DFT results

With RPA@r2SCAN, we obtain for CaZn in Cmcm a formation energy of -0.2 eV per atom.
Calculations on MoWO6 in P4mm, No. 99 with r2SCAN meta-GGA yield a formation energy of -2.2 eV per atom.
With r2SCAN meta-GGA, we obtain for ScZr8 in P6/mmm, No. 191 a formation energy of 0.0 eV per atom.
Calculations on InCu5Sn2 in Pmm2, No. 25 with TPSS (remark: doubtful: it includes the strain energy of another functional's geometry) yield a formation energy of 0.1 eV per atom.
With SCAN, we obtain for MgYAu2 in P63/mmc, No. 194 (remark: doubtful: it includes the strain energy of another functional's geometry) a formation energy of -1.0 eV per atom.
With MS2, we obtain for SnWO5 in C2, No. 5 (remark: doubtful: it includes the strain energy of another functional's geometry) a formation energy of -2.0 eV per atom.
Calculations on FeCu2 in P21/m with DFT (PBEsol) (remark: not the ground state) yield a formation energy of 0.2 eV per atom.
Calculations on CaPt6B2 in P6/mmm, No. 191 with r2SCAN meta-GGA yield a formation energy of -0.6 eV per atom.